First-principles data

According to r²SCAN+rVV10 with HSE06 band edges, the TiW(100) (Fd-3m) [bcc (100)]/AlN(10-10) (P63mc) interface (remark: this method failed a lab check: a barrier's change between two metals on one substrate) has an electron barrier of 2.01 eV and a hole barrier of 3.63 eV. At the r²SCAN+rVV10 level, the WC(11-20) (P-6m2)/ZnO(11-20) (P63mc) interface shows a shortest distance across of 1.99 Å and an interface dipole of -0.505 eV. According to r²SCAN+rVV10 with HSE06 band edges, the Gd2BiO2(001) (I4/mmm)/NaCl(100) (Fm-3m) interface (remark: this method failed a lab check: a barrier's change between two metals on one substrate; 4f levels left out) has an electron barrier of 0.770 eV and a hole barrier of 5.92 eV. At the r²SCAN+rVV10 with HSE06 band edges level, a PbCl2(001) (Pnma)/KLuS2(0001) (R-3m) stack shows a valence offset (film less substrate) of -1.83 eV and a conduction offset (film less substrate) of -0.857 eV. At the r²SCAN+rVV10 level, the Pt(110) (Fm-3m)/BaSiN2(010) (Cmce) interface shows a shortest distance across of 3.25 Å and an interface dipole of 3.57 eV. According to r²SCAN+rVV10, the GeAsSe(001) (Pnna)/ZnP2(001) (P43212) interface has a work of separation of 0.356 J/m², a shortest distance across of 3.15 Å and an interface dipole of -0.0515 eV. At the HSE06+SOC level, the junction between GaN and AlxGa1−xN (x = 0.25), (10−10) orientation, at the in-plane lattice constant of GaN shows an electron barrier from the first layer into the second of 0.243 eV, a calculated first layer's gap of 3.22 eV and a calculated second layer's gap of 3.62 eV. Experiment gives the interface of GaN with Al0.25Ga0.75N a conduction band offset of 0.36 eV (in size). At the r²SCAN+rVV10 with HSE06 band edges level, a ZnS(100) (F-43m)/LaAlO3(100) (Pm-3m) stack, coincidence cell 3 shows a valence offset (film less substrate) of 1.27 eV and a conduction offset (film less substrate) of -0.193 eV. According to r²SCAN+rVV10 with HSE06 band edges, the V8N(110) (P42/mnm)/Ge(110) (Fd-3m) interface, coincidence cell 2 (remark: this method failed a lab check: a barrier's change between two metals on one substrate) has an electron barrier of 0.637 eV and a hole barrier of 0.0341 eV. According to r²SCAN+rVV10 with HSE06 band edges, a BaZrO3(100) (Pm-3m)/Ba2ZnO3(001) (C2/c) stack, coincidence cell 2 has a valence offset (film less substrate) of -0.326 eV and a conduction offset (film less substrate) of -0.116 eV. At the r²SCAN+rVV10 with HSE06 band edges level, a ZnSe(110) (F-43m)/Ge(110) (Fd-3m) stack shows a valence offset (film less substrate) of -1.55 eV and a conduction offset (film less substrate) of 0.124 eV. When the interface of Ge with ZnSe is measured, the valence band offset is 1.44 eV (Ge's edge is the higher, Ge overlayer on cleaved ZnSe, photoemission) and the conduction band offset is 0.51 eV (ZnSe's edge is the higher, average of several measurements, amorphous and crystalline Ge, photoemission). At the r²SCAN+rVV10 level, Fm-3m Au(110) on Pnma Pt2Ge3(100), fit 2 shows a shortest distance across of 2.49 Å and a contact potential of 0.338 eV. At the r²SCAN+rVV10 level, Fm-3m CaS(100) on Pnnm OsSb2(010) shows a work of separation of 0.354 J/m², a shortest distance across of 3.41 Å and an interface dipole of -0.363 eV. According to r²SCAN+rVV10 with HSE06 band edges, a LiCl(100) (Fm-3m)/La2O2Te(102) (I4/mmm) stack has a valence offset (film less substrate) of -3.15 eV and a conduction offset (film less substrate) of 2.13 eV. At the r²SCAN+rVV10 level, the MoSe2(0001) (P63/mmc)/LuPO4(100) (I41/amd) interface shows a work of separation of 0.384 J/m², a shortest distance across of 3.04 Å and an interface dipole of -0.0665 eV. According to r²SCAN+rVV10, the In(101) (I4/mmm)/TiO2(110) (P42/mnm) interface (remark: this method failed a lab check: work of separation) has a work of separation of 0.654 J/m². According to r²SCAN+rVV10 with HSE06 band edges, the Gd2BiO2(001) (I4/mmm)/CaS(100) (Fm-3m) interface, coincidence cell 2 (remark: this method failed a lab check: a barrier's change between two metals on one substrate; 4f levels left out) has an electron barrier of 2.31 eV and a hole barrier of 1.08 eV. At the r²SCAN with HSE06 band edges level, SiGe(110) contacted by W shows an electron barrier of 0.410 eV and a hole barrier of 0.624 eV. According to r²SCAN+rVV10, Fm-3m Rb2O(111) on P63/mmc MoTe2(0001) has a work of separation of 0.340 J/m², a shortest distance across of 3.59 Å and an interface dipole of -2.55 eV. At the r2SCAN meta-GGA level, Er2RuIr (102) in P4/mmm, no. 123 shows a surface energy of 1.83 J/m2. At the r²SCAN+rVV10 level, the Si3N4(10-10) (P63/m)/BAs(110) (F-43m) interface shows a work of separation of 1.49 J/m², a shortest distance across of 1.42 Å and an interface dipole of 0.143 eV. At the r²SCAN+rVV10 with HSE06 band edges level, LaAlO3(10−10) with an Ir(001) overlayer shows an electron barrier of 2.64 eV. According to r²SCAN+rVV10 with HSE06 band edges, a MgF2(101) (P42/mnm)/Bi2O2Se(112) (I4/mmm) stack, coincidence cell 2 has a valence offset (film less substrate) of -5.22 eV and a conduction offset (film less substrate) of 3.46 eV. According to a dielectric-dependent hybrid+SOC, K0.5Na0.5SbO3/AgTa0.5Nb0.5O3 on GdScO3(001) (remark: this method failed a lab check: barrier for electrons) has an electron barrier from the first layer into the second of 1.62 eV.